We ran DFT-r2SCAN on an unsupported (100) film with a thickness of 1.94 nm, made of ruthenium monoaluminide [Pm3̄m, no. 221] (13 atomic layers thick, Al-terminated top and bottom, current in the [010] direction at 300 K) (remark: not checked against measurements) and found that its ballistic conductance per width (Fermi level shifted by -0.2 eV) is 29.7 G₀/nm, its ballistic conductance per width (Fermi level shifted by -0.1 eV) is 27.1 G₀/nm, its ballistic conductance per width (Fermi level shifted by +0.1 eV) is 22.9 G₀/nm and its ballistic conductance per width (Fermi level shifted by +0.2 eV) is 19.8 G₀/nm. We ran DFT-r2SCAN on an unsupported (010) film with a thickness of 1.84 nm, made of nickel monosilicide [Pnma, no. 62] (11 layers of atoms, upper face decorated with ordered nitrogen adatoms (3.5 nm⁻²), J ∥ [100], T = 300 K) (remark: not checked against measurements) and found that its ballistic conductance per width is 11.5 G₀/nm, its ballistic conductance per cross-sectional area is 0.484 ×10¹⁵ S/m², its ratio to the bulk's ballistic conductance per area is 0.748, its ratio to the bulk's conductivity (at the same constant relaxation time) is 0.544 and its ratio to the clean film's ballistic conductance (along the same crystal direction) is 0.793. We ran PBEsol + non-self-consistent spin-orbit coupling on rescaled r2SCAN geometries on a free-standing 1.17 nm thick (001) film of MoSi2 [I4/mmm] (9 atomic layers, both faces Si-terminated and cut 1.29 Å above the next Mo layer, 300 K, current along [110]) (remark: not checked against measurements) and found that its ballistic conductance per width (Fermi level shifted by -0.2 eV) is 6.65 G₀/nm, its ballistic conductance per width (Fermi level shifted by -0.1 eV) is 3.48 G₀/nm, its ballistic conductance per width (Fermi level shifted by +0.1 eV) is 5.50 G₀/nm and its ballistic conductance per width (Fermi level shifted by +0.2 eV) is 7.06 G₀/nm. We ran PBEsol + non-self-consistent spin-orbit coupling on rescaled r2SCAN geometries on an unsupported (100) film with a thickness of 2.19 nm, made of PtAl [P2₁3, no. 198] (18 atomic planes, Al/Pt-terminated top and bottom, each cut 0.92 Å above the next Al/Pt plane, 300 K, J ∥ lower-σ in-plane <100> axis) (remark: not checked against measurements) and found that its ballistic conductance per width is 5.05 G₀/nm, its ballistic conductance per cross-sectional area is 0.179 ×10¹⁵ S/m², its ratio to the bulk's ballistic conductance per area is 0.903 and its ratio to the bulk's conductivity (at the same constant relaxation time) is 0.951. When a free-standing 0.44 nm thick (101) film of Al3Ti [I4/mmm] (D022 structure, 5 atomic layers, both faces Al-terminated and cut 0.87 Å above the next Al layer, 300 K, current along [010]) is calculated with PBEsol on rescaled r2SCAN geometries (remark: not checked against measurements; functionals differ widely on its moments), the ballistic conductance per width is 4.41 G₀/nm, the ballistic conductance per cross-sectional area is 0.784 ×10¹⁵ S/m², the ratio to the bulk's ballistic conductance per area is 1.43 and the ratio to the bulk's conductivity (at the same constant relaxation time) is 1.38. We ran DFT-r2SCAN on an unsupported (100) film with a thickness of 2.33 nm, made of titanium mononitride [Fm3̄m, no. 225] (thickness 11 ML, temperature 300 K, current direction [001]) (remark: not checked against measurements) and found that its ballistic conductance per width is 33.3 G₀/nm, its ballistic conductance per cross-sectional area is 1.11 ×10¹⁵ S/m², its ratio to the bulk's ballistic conductance per area is 0.986 and its ratio to the bulk's conductivity (at the same constant relaxation time) is 0.929. When an unsupported (110) film with a thickness of 1.98 nm, made of copper dialuminide [I4/mcm, no. 140] (19-atomic-layer slab, both surfaces Al-terminated, unrelaxed spacing of 0.77 Å to the subsurface Cu layer, T = 300 K, transport along [11̄1̄]) is calculated with DFT-r2SCAN (remark: not checked against measurements), the ballistic conductance per width (Fermi level shifted by -0.2 eV) is 21.2 G₀/nm, the ballistic conductance per width (Fermi level shifted by -0.1 eV) is 21.4 G₀/nm, the ballistic conductance per width (Fermi level shifted by +0.1 eV) is 21.9 G₀/nm and the ballistic conductance per width (Fermi level shifted by +0.2 eV) is 21.0 G₀/nm. We ran PBEsol + non-self-consistent spin-orbit coupling on rescaled r2SCAN geometries on an unsupported (110) film with a thickness of 1.09 nm, made of iridium [Fm3̄m, no. 225] (8 layers of atoms, upper face decorated with ordered nitrogen adatoms (9.5 nm⁻²), J ∥ [001], T = 300 K) (remark: not checked against measurements) and found that its ballistic conductance per width (Fermi level shifted by -0.2 eV) is 11.9 G₀/nm, its ballistic conductance per width (Fermi level shifted by -0.1 eV) is 11.5 G₀/nm, its ballistic conductance per width (Fermi level shifted by +0.1 eV) is 10.8 G₀/nm and its ballistic conductance per width (Fermi level shifted by +0.2 eV) is 11.2 G₀/nm. When an unsupported (111) film with a thickness of 2.2 nm, made of metallic rhodium [Fm3̄m, no. 225] (thickness 10 ML, temperature 300 K, current direction [101̄]) is calculated with PBEsol + non-self-consistent spin-orbit coupling on rescaled r2SCAN geometries (remark: not checked against measurements; functionals differ widely on its moments), the ballistic conductance per width (Fermi level shifted by -0.2 eV) is 54.2 G₀/nm, the ballistic conductance per width (Fermi level shifted by -0.1 eV) is 53.5 G₀/nm, the ballistic conductance per width (Fermi level shifted by +0.1 eV) is 51.2 G₀/nm and the ballistic conductance per width (Fermi level shifted by +0.2 eV) is 50.7 G₀/nm. When an unsupported (112̄0) film with a thickness of 1.22 nm, made of ruthenium metal [P6₃/mmc, no. 194] (thickness 9 ML, temperature 300 K, current direction [11̄00]) is calculated with PBEsol on rescaled r2SCAN geometries (remark: not checked against measurements; functionals differ widely on its moments), the ballistic conductance per width (Fermi level shifted by -0.2 eV) is 11.3 G₀/nm, the ballistic conductance per width (Fermi level shifted by -0.1 eV) is 12.7 G₀/nm, the ballistic conductance per width (Fermi level shifted by +0.1 eV) is 12.0 G₀/nm and the ballistic conductance per width (Fermi level shifted by +0.2 eV) is 13.5 G₀/nm. We ran PBEsol + non-self-consistent spin-orbit coupling on rescaled r2SCAN geometries on an unsupported (110) film with a thickness of 0.68 nm, made of tungsten silicide [I4/mmm, no. 139] (3 layers of atoms, upper face decorated with ordered oxygen adatoms (5.6 nm⁻²), J ∥ [11̄1̄], T = 300 K) (remark: not checked against measurements) and found that its ballistic conductance per width (Fermi level shifted by -0.2 eV) is 6.26 G₀/nm, its ballistic conductance per width (Fermi level shifted by -0.1 eV) is 6.46 G₀/nm, its ballistic conductance per width (Fermi level shifted by +0.1 eV) is 4.27 G₀/nm and its ballistic conductance per width (Fermi level shifted by +0.2 eV) is 3.66 G₀/nm. We ran PBEsol on rescaled r2SCAN geometries on an unsupported (101̄0) film with a thickness of 1.12 nm, made of molybdenum monophosphide [P6̄m2, no. 187] (thickness: 8 atomic layers, non-equivalent faces, top termination: P, top-side adsorbate: F (ordered, 9.7 atoms/nm²), T = 300 K, J ∥ [0001]) (remark: not checked against measurements) and found that its ballistic conductance per width is 7.67 G₀/nm, its ballistic conductance per cross-sectional area is 0.534 ×10¹⁵ S/m², its ratio to the bulk's ballistic conductance per area is 0.704, its ratio to the bulk's conductivity (at the same constant relaxation time) is 0.413 and its ratio to the clean film's ballistic conductance (along the same crystal direction) is 0.870. When an unsupported (111) film with a thickness of 0.71 nm, made of scandium trialuminide [Pm3̄m, no. 221] (3 layers of atoms, upper face decorated with ordered hydrogen adatoms (3.5 nm⁻²), J ∥ [12̄1], T = 300 K) is calculated with PBEsol on rescaled r2SCAN geometries (remark: not checked against measurements), the ballistic conductance per width is 3.17 G₀/nm, the ballistic conductance per cross-sectional area is 0.348 ×10¹⁵ S/m², the ratio to the bulk's ballistic conductance per area is 0.614, the ratio to the bulk's conductivity (at the same constant relaxation time) is 0.331 and the ratio to the clean film's ballistic conductance (along the same crystal direction) is 1.05. When an unsupported (0001) film with a thickness of 2.38 nm, made of osmium [P6₃/mmc, no. 194] (thickness 11 ML, temperature 300 K, current direction [112̄0]) is calculated with PBEsol + non-self-consistent spin-orbit coupling on rescaled r2SCAN geometries (remark: not checked against measurements), the ballistic conductance per width is 36.9 G₀/nm, the ballistic conductance per cross-sectional area is 1.21 ×10¹⁵ S/m², the ratio to the bulk's ballistic conductance per area is 1.07 and the ratio to the bulk's conductivity (at the same constant relaxation time) is 0.975. We ran DFT-r2SCAN on a free-standing 0.43 nm thick (100) film of NiAl [Pm-3m] (3 atomic layers, both faces Al-terminated, 300 K, current along [010]) (remark: not checked against measurements) and found that its ballistic conductance per width is 8.43 G₀/nm, its ballistic conductance per cross-sectional area is 1.52 ×10¹⁵ S/m², its ratio to the bulk's ballistic conductance per area is 1.54 and its ratio to the bulk's conductivity (at the same constant relaxation time) is 1.54. We ran PBEsol on rescaled r2SCAN geometries on an unsupported (010) film with a thickness of 0.62 nm, made of titanium disilicide [Fddd, no. 70] (a < b < c, 9 atomic layers thick, both surfaces Si-terminated, cut 0.72 Å above the next Ti plane, T = 300 K, transport along [101̄]) (remark: not checked against measurements) and found that its ballistic conductance per width (Fermi level shifted by -0.2 eV) is 2.98 G₀/nm, its ballistic conductance per width (Fermi level shifted by -0.1 eV) is 3.37 G₀/nm, its ballistic conductance per width (Fermi level shifted by +0.1 eV) is 4.03 G₀/nm and its ballistic conductance per width (Fermi level shifted by +0.2 eV) is 3.85 G₀/nm.